- tetragonal ZrHg2Sb (space group I-4m2, no. 119): r²SCAN calculated electronic band gap 0.00 eV
- trigonal Ca3Sc3Sn2TaO14 (space group P321, no. 150), at a pressure of 3 GPa: HSE calculated electronic band gap 4.76 eV
- monoclinic C4H3N3 (space group Pc, no. 7): HSE06+D3 calculated electronic band gap 5.46 eV
- cubic Ca6Cd2N (space group Fm-3m, no. 225), biaxially strained by +1% in the (111) plane: GGA-PBEsol calculated electronic band gap 0.00 eV
- Ga7N3Sb2As2 (space group P1): PBEsol+D3 (remark: doubtful: the gap is so narrow that the bands may be crossed or inverted) calculated electronic band gap 0.03 eV
- rhombohedral MgAl10O16 (space group R3m, no. 160), -1.6% [1-100] uniaxial strain: HSE calculated electronic band gap 6.64 eV
- triclinic C22H18O2 (space group P-1, no. 2): DD-PBE0 calculated electronic band gap 4.43 eV
- orthorhombic Ni2In (space group Pnma, no. 62), +0.5% [001] uniaxial strain: GGA-PBEsol calculated electronic band gap 0.00 eV
- hexagonal Cs2AgAuSe2 (space group P-6m2, no. 187): HSE12 calculated electronic band gap 0.29 eV
- cubic Co4CuSe8 (space group F-43m, no. 216), +2.4% [001] uniaxial strain: HSE calculated electronic band gap 0.00 eV
- orthorhombic CI2Se4 (space group Pna2_1, no. 33): r2SCAN+D3(BJ) (remark: doubtful: it relaxed to a cell whose proportions differ from the given one's by over 8%) calculated electronic band gap 1.65 eV
- Sr2Ca2Sb2Te (space group I4/mmm): PBEsol0 calculated electronic band gap 1.52 eV
- Ag2CdSiSSe3 (space group Cm): PBEsol+SOC calculated electronic band gap 0.41 eV
- TiCuB (space group Cmcm): GGA-PBEsol calculated electronic band gap 0.00 eV
- tetragonal TaPd2Cu (space group I4/mmm, no. 139): HISS calculated electronic band gap 0.00 eV
- orthorhombic LiAgScAlSe4 (space group Ama2, no. 40): WC calculated electronic band gap 0.55 eV
- tetragonal TaCo4Si5 (space group P4/mmm, no. 123): HISS calculated electronic band gap 0.00 eV
- rhombohedral LuAlB2O6 (space group R-3, no. 148), (0001) biaxial strain, ε∥ = +2.4%, ε⊥ = 0: r2SCAN+D4 calculated electronic band gap 6.28 eV
- orthorhombic AgPbI3 (space group Cmcm, no. 63): GGA-PBEsol calculated electronic band gap 1.26 eV
- orthorhombic vanadium pentasulfide (V2S5) (space group Pmmn, no. 59): HSE06+D3(BJ) calculated electronic band gap 1.21 eV
- tetragonal Hf2TiRu (space group P4/mmm, no. 123), biaxially strained by -1.5% in the (001) plane: OFR2 calculated electronic band gap 0.00 eV
- monoclinic Ta3Zr2Fe2 (space group C2/m, no. 12), (001) biaxial strain, ε∥ = +2.4%, ε⊥ = 0: HSE calculated electronic band gap 0.00 eV
- trigonal TiNi2Si6 (space group P-3m1, no. 164), biaxially strained by -3% in the (0001) plane: LDA calculated electronic band gap 0.00 eV
- tetragonal RuRh8 (space group I4/mmm, no. 139): vdW-DF3-opt1 calculated electronic band gap 0.00 eV